DFT results

Ni(CH3CH(CH2)CH3)Cl adsorbed on Al-terminated Ni2Al3(10-11) by rev-vdW-DF2 => Bader charge on the adsorbate (net) -2.82 e, adsorption-induced work function shift Δφ for a surface area of 1.21 nm² per adsorbate 0.12 eV, highest harmonic wavenumber of the adsorbate 2998 cm⁻¹
amorphous organosilica (SiCOH) with a quarter of its siloxane linkages replaced by Si-CH2-Si (represented by Si32C16O48H32), reaction Si-O + H2S → Si-SH + H-O of one molecule with one Si-O bond, on average for 3 bonds taken as representative by r2SCAN on r2SCAN+rVV10 geometries (remark: the same calculation in r2SCAN+rVV10 missed its lab check on reaction energies; the glass is a bond-switching model; at some sites the attacked bond doesn't fully break) => reaction energy relative to the gas-phase molecule and the pristine glass (negative = exothermic) 2.03 eV
adsorbate-free β-Si3N4(0001), C atom (in C5HF6O2; bonded to O and 2 C, and to N of the surface; one of 2 alike) of reacted hexafluoroacetylacetone (enol) (split into C5HF6O2 (on N and Si) and H (on N)), 0.67 nm⁻² coverage by PBEsol ΔSCF on r2SCAN+rVV10 geometries (remark: its lab check passed, but had no case like this; the surface is metastable, as it has a lower form; other products may be lower) => C 1s binding energy (referenced to the vacuum level of the adsorbate-free surface, calibrated to one measured line) 293.70 eV
HfZrO4 [Pc], La on Zr's site next to a vacancy of O, polar orthorhombic phase, Hf and Zr in alternate (001) planes, charge 0, spin 1/2, on the O site with 1 Hf and 2 Zr at a mean 2.11 Å, about C1 symmetry, nucleus: Hf with 7 O at 2.03 to 2.26 Å, 3.51 Å from the atom with the most spin by hybrid DFT (HSE06) => net spin within the atom's Voronoi cell 0.006 electrons, net s-electron spin within the atom's projector augmented-wave sphere 0.001 electrons, d contribution to the site's PAW-sphere spin magnetisation 0.004 electrons
H3PO4 attack on a Si(OH)3-OSi(OH)2F cluster representing SiO2 with Si–O bond rupture in aqueous medium, 3 additional explicit water molecules, 1 M etchant, associative mechanism by ωB97M-V/C-PCM//B3LYP-D4 (remark: this method missed its lab check; in ωB97M-V/SMD it lies below a neighboring minimum, so is no barrier from that side) => ΔG‡(TS2, H transfer) measured from the separated reactants at 25 °C 49.6 kJ mol⁻¹
4H-silicon carbide, Ca on the Si site, 4H polytype, charge +1, spin 3/2, on the quasi-cubic site of Si, about Cs symmetry, nucleus: C with 4 Si at 1.86 to 1.90 Å, 5.54 Å from the atom with the most spin, mean of 2 alike by PBEsol on HSE06 geometries (remark: a state with opposed spins is lower; the ground state is unsure) => A_iso(¹³C) 2.70 MHz, dipolar part of the ¹³C hyperfine interaction, (A∥ − A_iso)/2 2.46 MHz, net spin within the atom's Voronoi cell 0.069 electrons
Ti2AlC [P63/mmc], vacancy-mediated Hf diffusion, replacing aluminum, with an aluminum-site vacancy as its partner by RPBE on r2SCAN geometries (remark: the same calculation in r2SCAN missed its lab check; an upper bound; diffusion in real samples may be far faster) => activation energy of diffusion with equilibrium vacancies, referenced to bulk Al 3.70 eV
tetragonal BaTiO3(001) thin film (space group P4mm) with platinum (001) top and bottom electrodes shorted together, 17 cation monolayers, BaO terminal planes, fcc Pt electrodes at the film's in-plane lattice, atomically sharp monodomain model, top-interface terminating cations all swapped for Sr, P↑ (toward the top interface), planes indexed from the bottom by r2SCAN+rVV10 (remark: not checked against measurements) => layer-resolved density of states at E_F for cation layer 7 7.5e-07 per eV per cation, layer-resolved density of states at E_F for cation layer 8 9.6e-06 per eV per cation, layer-resolved density of states at E_F for cation layer 9 6.2e-08 per eV per cation, layer-resolved density of states at E_F for cation layer 10 4.5e-06 per eV per cation, layer-resolved density of states at E_F for cation layer 11 8e-08 per eV per cation, layer-resolved density of states at E_F for cation layer 12 4.7e-05 per eV per cation
low quartz (silicon dioxide), B interstitial, net magnetization 1 μB (q = 0), 0 μB (q = -1), metastable geometry for q = 0 by DFT (r2SCAN) (remark: one charge is never the lowest (negative U); other motions may carry the capture; one vibration describes it poorly; such barriers missed their lab check, and real ones can be far lower) => Marcus electron-capture barrier, q = 0 0.28 eV
corundum (aluminium oxide), Os on the Al site, charge +2, spin 3/2, about C3 symmetry, nucleus: Al with 6 O at 1.82 to 2.03 Å, 3.6 Å from the atom with the most spin, mean of 3 alike by DD-PBE0 on HSE06 geometries (remark: the isotropic part lacks core polarization) => isotropic component of the aluminum-27 hyperfine interaction 1.98 MHz, ²⁷Al anisotropic hyperfine constant b (A∥ = a + 2b) 0.68 MHz
vapor-phase exchange reaction of MoF5 with SiH3N(CH3)2 yielding Mo(N(CH3)2)F4 and SiH3F by ωB97X-D3(BJ) (ωB97X-V for some structures) => Δ‡S at 298 K and 1 bar (doublet PES, referenced to separated reactants) -213.3 J/(mol K), ZPE correction to the doublet barrier height measured from the isolated reactants 9.8 kJ mol⁻¹
amorphous indium gallium oxide with an atomic In:Ga ratio of 1:1, In atom (bonded to 6 O; 3.64 Å from the defect) at an O vacancy holding two H (charge +2; as one H on metal and a hydroxyl; the missing O was bonded to 3 In and 1 Ga; nearest metals In at 2.0 Å, In at 2.2 Å, Ga at 2.4 Å, In at 2.8 Å and In at 3.8 Å) by HSE06 on r2SCAN geometries (remark: such values missed their lab check, which had only other elements; a learned potential made the glass) => ¹¹⁵In nuclear quadrupole coupling constant (C_Q) -313 MHz
the gas-phase dissociation BMe2(CH2SiMe3) → BMe(CH2SiMe3) + CH3 by B2GP-PLYP-D3(BJ)//ωB97X-D3(BJ) (remark: not checked against measurements) => bond dissociation energy D_0 4.31 eV
beta-gallia [C2/m], Na on the Ga site, gallium site having 6 oxygen neighbours, mean distance 2.00 Å, excess of spin-up over spin-down worth 0 μB at charge 0 and 1 μB at charge -1 by DFT (r2SCAN) (remark: the spin is unsure) => ΔQ in the one-dimensional configuration coordinate diagram (0/-1) 5.92 amu^½ Å, largest single-atom relaxation between charge states 0 and -1 0.81 angstrom
gallium(III) nitride, Sc-Mn pair (Sc_{Ga}–Mn_{Ga}), charge +1, spin 3/2, about Cs symmetry, nucleus: N with 1 Mn at 1.96 Å and 3 Ga at 1.97 to 1.98 Å, 1.96 Å from the atom with the most spin by DD-PBE0 on HSE06 geometries => isotropic part of the nitrogen-14 hyperfine tensor 7.63 MHz, ¹⁴N anisotropic hyperfine constant b (A∥ = a + 2b) 1.69 MHz, ¹⁴N quadrupole coupling constant e²qQ/h -1.37 MHz, net spin within the atom's Voronoi cell 0.087 electrons
otherwise bare Ge(001)-(2×1), reaction SnH2* → Sn* + H2(g) (elimination from an adsorbed fragment; the group's H leaves with one of its own H atoms) bridging neighbouring atoms of two dimers in one row (Ge and Ge), 2.56 nm² surface cell by r2SCAN+rVV10 (remark: the surface rearranged as it relaxed) => ZPE correction to the barrier -0.06 eV